Calculated properties

Task: estimate the r2SCAN result for Co5Al (space group P-62m).
Answer: mass density 8.03 g/cm³, energy relative to the most stable decomposition products 104 meV/atom, cohesive energy of the solid 4.61 eV/atom and N(E_F) 0.53 per eV per atom